Zr4IrPt3Au4 in Amm2 / DFT (LDA) / bulk modulus: 204 GPa
GaGe2As in Pmn21 / DFT (r2SCAN) / bulk modulus: 70 GPa